Simulation summary

When an O vacancy with added H and F near the interface of SiO2 on Si0.75Ge0.25(001) strained to Si (distance from interface 1 into the Si0.75Ge0.25: 0.3 Å) is calculated with TASK (remark: one site in one model; shallow levels aren't counted), the stable charge state q for EF anywhere in the Si0.75Ge0.25 band gap is 0.00 e.